Computed values

When a (10-10)-oriented surface of hexagonal Ca₃RhGa₃Ge₂ (calcium rhodium gallium germanide) (#189) (17.8 Å film) is calculated with r²SCAN, the average DOS within approximately ±0.2 eV of the Fermi level is 0.577 states/eV per atom.
We ran HSEsol on orthorhombic intermetallic TiV₅Pd₃ (#42) (remark: doubtful: it includes the strain energy of another functional's geometry) and found that its mixing energy relative to Ti₂Pd and V₂Pd in the I4/mmm structure is 9.225 meV per atom.
We ran r²SCAN on a neutral Se vacancy in Zr3Ti3CoSe2 (P31m) (27-atom cell) and found that its mean radial displacement of the defect's first coordination shell (positive outward) is -0.009 Å and its maximum displacement of a host atom from its unrelaxed position is 0.099 Å.
We ran mBEEF on rhombohedral K₅AuP₂ (potassium gold phosphide) (#166) (remark: doubtful) and found that its directionally averaged hole effective mass (harmonic mean) is 2.772 m_e.
We ran PBEsol on a cubic Zr₄CuSe₄S₄(001) slab (#216) (15.6 Å film) and found that its vacuum work function is 4.75 eV.
We ran PBEsol on a tetragonal intermetallic V₄Mo₅(100) slab (#139) (9.1 Å film) and found that its vacuum work function is 3.92 eV.
When a hexagonal intermetallic Y₃NiSn₅(10-10) slab (#189) (13.3 Å film) is calculated with PBEsol, the vacuum work function is 3.35 eV.
We ran HISS on tetragonal intermetallic Ca₃Pd₂ (#127) and found that its average DOS within approximately ±0.2 eV of the Fermi level is 0.355 states/eV per atom.
We ran PBEsol on tellurium-site iodine in rhombohedral TiCu₃Te₃Se (#160) (1 in 12) and found that its average DOS within approximately ±0.4 eV of the Fermi level is 0.564 states/eV per atom.
We ran MACE-MPA-0 (machine-learned potential) on La3Ni3Ge2 (Cmcm) and found that its bulk modulus B is 59 GPa.
We ran optB88-vdW on Ta substituting for Cr in CrF5 (Pbcm) (1 in 4) (remark: doubtful: it includes the strain energy of another functional's geometry) and found that its substitution energy E_sub is -5.94 eV.
We ran BEEF-vdW on Ti2Nb2GaC3 (P63/mmc) and found that its average DOS within approximately ±0.4 eV of the Fermi level is 0.456 states/eV per atom.
When monoclinic Bi₃SeS₃ (#11) is calculated with r²SCAN, the lattice parameter a is 9.097 Å, the b lattice parameter is 3.882 Å and the lattice parameter c is 11.42 Å.
We ran r²SCAN on orthorhombic intermetallic Co₄PtNi (#25) and found that its magnetic moment per atom is 1.45 μ_B/atom.
When a (11-20) surface slab of Ba₂AgSi (barium silver silicide) (about 9 Å thick (on the ordered crystal's own axes), with Au for the outermost Ag) is calculated with HSE03 (remark: doubtful: a missing or small moment may come from starting with too little spin, or none), the calculated bandgap energy is 0.00 eV.
We ran r²SCAN on the (110) surface of CuInSn2 (P4/mmm) (11.3 Å film) and found that its surface energy is 0.33 J/m^2.
We ran r²SCAN on a (100)-oriented surface of tetragonal NpFe₂Si₂ (neptunium iron silicide) (#139) (7.8 Å film) (remark: doubtful: the cell isn't fully relaxed) and found that its magnetic moment per atom is 1.50 μ_B/atom.
When a neutral Au-on-Sn antisite (next to 4 Au and 8 Pd) in Pd7Au6Sn3 (P4/mmm) (32-atom cell) is calculated with MGGAC, the average DOS within approximately ±0.4 eV of the Fermi level is 0.313 states/eV per atom.
We ran r²SCAN+SOC on rhombohedral CuSiAsS (#160) and found that its electron effective mass is 0.25 m_e.
We ran PBEsol on Te substituting for At in K2LaO6At (Fm-3m) (1 in 4) (remark: doubtful: the cell isn't fully relaxed) and found that its M_tot per cell is 1.006 μ_B and its highest spin magnetic moment among all atomic sites is 0.116 μ_B.
We ran PBEsol on rhombohedral intermetallic Ta₂CrFe₃ (#166) and found that its lattice parameter a is 4.805 Å and its lattice parameter c is 11.32 Å.
We ran HSE06 on P substituting for O (4-fold site) in Ba2BiTaO6 (C2/m) (1 in 18) and found that its lattice parameter a is 10.78 Å, its b lattice parameter is 6.187 Å, its lattice parameter c is 6.143 Å, its average nearest-neighbor distance at the doped site is 2.628 Å and its change in cell volume per atom is 7.674 %.
When a neutral antimony vacancy defect in rhombohedral Al₇P₄Sb₃ (#146) (42-atom cell) is calculated with PBEsol (remark: doubtful: the moment doesn't fit the electron count, so bands are partly filled on this k-mesh), the M_tot per cell is 0.750 μ_B and the highest spin magnetic moment among all atomic sites is 0.089 μ_B.
When AgAlSiO4 (I-4) is calculated with HSE06, the calculated largest spacing between adjacent energy levels near the Fermi level is 4.060 eV and the calculated gap between the highest occupied and lowest unoccupied levels is 4.060 eV.
We ran AM05 on the (100) surface of Mg2Cd3S3Se2 (Imm2) (4.2 Å film) and found that its electron affinity is 3.30 eV.
When a (100) surface slab of intermetallic HfAgZn (about 8 Å thick (on the ordered crystal's own axes), with Pd for the outermost Ag) is calculated with r²SCAN, the average DOS within approximately ±0.2 eV of the Fermi level is 0.671 states/eV per atom.
We ran HSEsol on the (100) surface of Zr3CoGe2 (Pnma) (16.0 Å film) and found that its vacuum work function is 4.12 eV.
We ran WC on trigonal Sc₃GeS₂ (#164) and found that its E_form is -1.63 eV/atom.
We ran HSE06 on an α-RuP₄(010) slab (#14) (7.0 Å film) and found that its calculated bandgap energy is 0.74 eV. When bulk RuP4 (r, CdP4 type, P21/c) is measured, the band gap is 0.38 eV (powder, 300 to 500 K, thermal gap, twice the resistivity activation energy, resistivity vs temperature).
When a 2D slab of rhombohedral SrGe₂As₂ (#166) (3 layers) is calculated with r²SCAN+rVV10, the electron affinity is 3.98 eV.
We ran EAM (force field) on orthorhombic intermetallic Ti₃TaW₄ (#35) and found that its isotropic shear modulus μ (Hill approximation) is 84.26 GPa, its Young's modulus E in the Hill approximation is 220.3 GPa, its polycrystalline Poisson's ratio ν (Hill average) is 0.307, its polycrystalline P-wave velocity is 4.807 km/s, its speed of sound (shear waves, polycrystal) is 2.535 km/s and its Debye temperature derived from elastic moduli is 329.6 K.
We ran HSE06 on tetragonal intermetallic IrCoNi₂Al₄ (#107) and found that its calculated bandgap energy is 0.00 eV.